{"compound": "hexagonal Ba1 Ge3", "space_group": "P63/mmc, #194", "method": "r²SCAN", "average Bader volume per Ba atom [Å^3]": 27.9, "average Bader volume per Ge atom [Å^3]": 25.5}
{"compound": "tetragonal Co1 Cu4 Pt5", "space_group": "P4/mmm, #123", "method": "r²SCAN", "average Bader volume per Co atom [Å^3]": 9.8, "average Bader volume per Pt atom [Å^3]": 16.9, "average Bader volume per Cu atom [Å^3]": 10.1}
{"compound": "Fe3RhIr3", "space_group": "P63/m", "method": "r²SCAN", "average Bader volume per Fe atom [Å^3]": 10.0, "average Bader volume per Rh atom [Å^3]": 15.6, "average Bader volume per Ir atom [Å^3]": 16.1}
{"compound": "tetragonal Ba1 Cl5 Cs1 Li2", "space_group": "P4/mmm, #123", "method": "r²SCAN+rVV10", "average Bader volume per Cs atom [Å^3]": 36.6, "average Bader volume per Li atom [Å^3]": 3.8, "average Bader volume per Ba atom [Å^3]": 25.8, "average Bader volume per Cl atom [Å^3]": 32.9}
{"compound": "cubic Nb1 Ni4 Pt1", "space_group": "F-43m, #216", "method": "r²SCAN", "average Bader volume per Nb atom [Å^3]": 12.4, "average Bader volume per Ni atom [Å^3]": 10.6, "average Bader volume per Pt atom [Å^3]": 18.0}
{"compound": "monoclinic K3 Sc2 Se6 U1", "space_group": "C2/m, #12", "method": "r²SCAN+rVV10", "average Bader volume per K atom [Å^3]": 21.1, "average Bader volume per Sc atom [Å^3]": 11.2, "average Bader volume per U atom [Å^3]": 22.1, "average Bader volume per Se atom [Å^3]": 36.6}
{"compound": "orthorhombic Cr1 Fe14 Si1", "space_group": "Cmmm, #65", "method": "r²SCAN", "average Bader volume per Cr atom [Å^3]": 10.8, "average Bader volume per Fe atom [Å^3]": 11.6, "average Bader volume per Si atom [Å^3]": 13.9}
{"compound": "orthorhombic B5 Ir3 W2", "space_group": "Imm2, #44", "method": "r²SCAN", "average Bader volume per W atom [Å^3]": 11.9, "average Bader volume per Ir atom [Å^3]": 16.2, "average Bader volume per B atom [Å^3]": 6.8}
{"compound": "monoclinic Ag2 Rh1 Sr6", "space_group": "P21/c, #14", "method": "r²SCAN", "average Bader volume per Sr atom [Å^3]": 30.5, "average Bader volume per Rh atom [Å^3]": 47.9, "average Bader volume per Ag atom [Å^3]": 57.6}
{"compound": "trigonal Ag1 Ir1 O6 Sb1", "space_group": "P-31c, #163", "method": "r²SCAN", "average Bader volume per Ag atom [Å^3]": 16.4, "average Bader volume per Ir atom [Å^3]": 11.1, "average Bader volume per Sb atom [Å^3]": 9.5, "average Bader volume per O atom [Å^3]": 12.8}
{"compound": "Zr6AgSb2", "space_group": "P-62m", "method": "r²SCAN", "average Bader volume per Zr atom [Å^3]": 18.7, "average Bader volume per Ag atom [Å^3]": 26.2, "average Bader volume per Sb atom [Å^3]": 31.4}
{"compound": "rhombohedral As1 Bi1 Zr2", "space_group": "R3m, #160", "method": "r²SCAN", "average Bader volume per Zr atom [Å^3]": 16.1, "average Bader volume per Bi atom [Å^3]": 33.8, "average Bader volume per As atom [Å^3]": 26.5}
{"compound": "orthorhombic Al6 Au2 Zn1", "space_group": "Immm, #71", "method": "r²SCAN", "average Bader volume per Au atom [Å^3]": 38.5, "average Bader volume per Zn atom [Å^3]": 29.0, "average Bader volume per Al atom [Å^3]": 9.0}
{"compound": "tetragonal F5 Ga1 Pb1", "space_group": "I4/m, #87", "method": "r²SCAN", "average Bader volume per Pb atom [Å^3]": 21.2, "average Bader volume per Ga atom [Å^3]": 6.4, "average Bader volume per F atom [Å^3]": 13.9}
{"compound": "orthorhombic Ba1 In6 Sr5", "space_group": "Cmmm, #65", "method": "r²SCAN", "average Bader volume per Ba atom [Å^3]": 30.4, "average Bader volume per Sr atom [Å^3]": 22.1, "average Bader volume per In atom [Å^3]": 45.1}
{"compound": "hexagonal In1 La1 Pt1 Rh1", "space_group": "P-6m2, #187", "method": "r²SCAN", "average Bader volume per La atom [Å^3]": 21.0, "average Bader volume per Rh atom [Å^3]": 21.4, "average Bader volume per Pt atom [Å^3]": 24.4, "average Bader volume per In atom [Å^3]": 19.3}
{"compound": "monoclinic Co5 Y8", "space_group": "P21/c, #14", "method": "r²SCAN", "average Bader volume per Y atom [Å^3]": 21.2, "average Bader volume per Co atom [Å^3]": 28.2}
{"compound": "tetragonal Ca3 In4 Y1", "space_group": "P4/mmm, #123", "method": "r²SCAN", "average Bader volume per Ca atom [Å^3]": 15.5, "average Bader volume per Y atom [Å^3]": 18.8, "average Bader volume per In atom [Å^3]": 39.3}
{"compound": "orthorhombic Pd4 Sc5 Si6", "space_group": "Immm, #71", "method": "r²SCAN", "average Bader volume per Sc atom [Å^3]": 11.1, "average Bader volume per Pd atom [Å^3]": 20.5, "average Bader volume per Si atom [Å^3]": 18.6}
{"compound": "orthorhombic N1 Si1 Ta3", "space_group": "Cmcm, #63", "method": "r²SCAN", "average Bader volume per Ta atom [Å^3]": 14.1, "average Bader volume per Si atom [Å^3]": 16.9, "average Bader volume per N atom [Å^3]": 10.0}
{"compound": "YbZn2", "space_group": "Imma", "method": "r²SCAN", "average Bader volume per Yb atom [Å^3]": 17.4, "average Bader volume per Zn atom [Å^3]": 20.7}
{"compound": "hexagonal Ba2 Ge3 Zn6", "space_group": "P-62m, #189", "method": "r²SCAN", "average Bader volume per Ba atom [Å^3]": 26.0, "average Bader volume per Zn atom [Å^3]": 18.0, "average Bader volume per Ge atom [Å^3]": 25.4}
{"compound": "trigonal Ga2 Mg1 Pd2 Ti1", "space_group": "P-3m1, #164", "method": "r²SCAN", "average Bader volume per Mg atom [Å^3]": 5.8, "average Bader volume per Ti atom [Å^3]": 11.1, "average Bader volume per Pd atom [Å^3]": 22.6, "average Bader volume per Ga atom [Å^3]": 16.7}
{"compound": "NaCuSbTe3", "space_group": "P21/m", "method": "r²SCAN+rVV10", "average Bader volume per Na atom [Å^3]": 10.4, "average Bader volume per Cu atom [Å^3]": 14.9, "average Bader volume per Sb atom [Å^3]": 23.5, "average Bader volume per Te atom [Å^3]": 41.2}
{"compound": "rhombohedral Al2 Co7 La3", "space_group": "R-3m, #166", "method": "r²SCAN", "average Bader volume per La atom [Å^3]": 20.3, "average Bader volume per Co atom [Å^3]": 16.7, "average Bader volume per Al atom [Å^3]": 9.2}
{"compound": "monoclinic C7H7BrO2", "space_group": "P21, #4", "method": "r²SCAN+rVV10", "average Bader volume per C atom [Å^3]": 8.6, "average Bader volume per H atom [Å^3]": 6.1, "average Bader volume per O atom [Å^3]": 16.7, "average Bader volume per Br atom [Å^3]": 35.3}
{"compound": "tetragonal Hf2 In1 Sb3", "space_group": "P-4m2, #115", "method": "r²SCAN", "average Bader volume per Hf atom [Å^3]": 16.1, "average Bader volume per In atom [Å^3]": 21.7, "average Bader volume per Sb atom [Å^3]": 29.1}
{"compound": "tetragonal Cd2 Po1 Se1", "space_group": "P-4m2, #115", "method": "r²SCAN+rVV10", "average Bader volume per Cd atom [Å^3]": 24.3, "average Bader volume per Po atom [Å^3]": 46.5, "average Bader volume per Se atom [Å^3]": 36.0}
{"compound": "monoclinic Co5 Pd1", "space_group": "C2/m, #12", "method": "r²SCAN", "average Bader volume per Co atom [Å^3]": 10.9, "average Bader volume per Pd atom [Å^3]": 15.2}
{"compound": "PtCuAu6", "space_group": "P4/mmm", "method": "r²SCAN", "average Bader volume per Pt atom [Å^3]": 17.3, "average Bader volume per Cu atom [Å^3]": 11.5, "average Bader volume per Au atom [Å^3]": 17.3}
{"compound": "hexagonal Ag1 Au1 P2 Sr2", "space_group": "P-6m2, #187", "method": "r²SCAN", "average Bader volume per Sr atom [Å^3]": 18.5, "average Bader volume per Ag atom [Å^3]": 22.8, "average Bader volume per Au atom [Å^3]": 26.3, "average Bader volume per P atom [Å^3]": 26.6}
{"compound": "monoclinic Cl3 Ho1 N1 Sm1", "space_group": "C2/m, #12", "method": "r²SCAN+rVV10", "average Bader volume per Sm atom [Å^3]": 17.0, "average Bader volume per Ho atom [Å^3]": 14.6, "average Bader volume per N atom [Å^3]": 16.9, "average Bader volume per Cl atom [Å^3]": 28.9}